Computed values

We ran r2SCAN on N incorporated on the O sublattice (site 8 of 9) in lead zirconium titanium oxide (Pb3ZrTi2O9) (Pm) (5.56% N) and found that its cell spin magnetic moment is 1 μ_B and its largest local spin magnetic moment μ_spin is 0.517 μ_B.
When Si substituting for C (site 2 of 2) in W4C3 (I4/mmm) (1 in 15) is calculated with r2SCAN, the substitution energy E_sub is 3.33 eV.
We ran BLYP on As incorporated on the Nb sublattice in A15 Nb3Sn (Pm-3n) (1 in 24) (remark: doubtful: it includes the strain energy of another functional's geometry) and found that its substitution energy E_sub is 0.28 eV.
When Ga incorporated on the In sublattice in Ti2In intermetallic (Cmcm) (1 in 12) is calculated with LDA (remark: doubtful: it includes the strain energy of another functional's geometry), the substitution energy E_sub is -0.47 eV.
When a Sc substitutional in rhombohedral Sb (1.85% Sc) is calculated with LDA (remark: doubtful: the k-mesh, or the interpolation on it, may be too coarse), the density of states N(E) averaged over approximately EF ± 0.4 eV is 0.194 states/eV per atom.
We ran r2SCAN+rVV10 on the (001) surface plane of vanadium nickel germanide (VNiGe) (P21/m) (20.1 Å film) (remark: doubtful: it includes the strain energy of another functional's geometry) and found that its surface energy per unit area is 3.08 J m-2.
We ran PBEsol on the (100) surface plane of beryllium cadmium sulfide (BeCd3S4) (I-42m) (14.0 Å film) and found that its ionization potential is 6.16 eV.
We ran vdW-DF3-opt1 on the (100) surface of ScRuPtSn (I-4m2) (8.6 Å film) and found that its density of states N(E) averaged over approximately EF ± 0.2 eV is 0.482 states/eV per atom.
We ran r2SCAN on the (100) surface plane of strontium ruthenium germanide (SrRuGe3) (I4mm) (6.6 Å film) and found that its calculated band gap is 0.00 eV.
When a sheet of zirconium tantalum sulfide (Zr2TaS6) (C2/m) (2 layers) is calculated with rVV10, the workfunction is 5.42 eV.
We ran r2SCAN on Hg incorporated on the Ag sublattice (site 1 of 3) in cesium silver fluoride (CsAg3F6) (P1) (1 in 9) and found that its cell length a is 6.124 Å, its cell length b is 6.137 Å, its c is 6.268 Å and its mean distance between the dopant and its 6 nearest neighbours is 2.301 Å.
When palladium niobium telluride (PdNb2Te6) (C2/m) is calculated with r2SCAN-L, the density of states N(E) averaged over approximately EF ± 0.4 eV is 0.334 states/eV per atom.
When the (010) surface plane of In3Ga2P2As3 (Cm) (6.2 Å film) is calculated with MACE-MPA-0 (machine-learned potential), the surface energy per unit area is 0.53 J m-2.
When the (110) surface plane of strontium antimonide (SrSb2) (P21/m) (6.4 Å film) is calculated with optB88-vdW (remark: doubtful: it includes the strain energy of another functional's geometry), the surface energy per unit area is 0.58 J m-2.
When Pd incorporated on the Pt sublattice (site 2 of 5) in Pt12GaSn3 intermetallic (P4/mmm) (1 in 24) is calculated with r2SCAN+rVV10+SOC, the density of states N(E) averaged over approximately EF ± 0.4 eV is 0.369 states/eV per atom.
We ran HSE06 on the (110) surface plane of Pd8AuSn2 intermetallic (C2/m) (7.8 Å film) (remark: doubtful: it includes the strain energy of another functional's geometry) and found that its surface energy per unit area is 1.35 J m-2.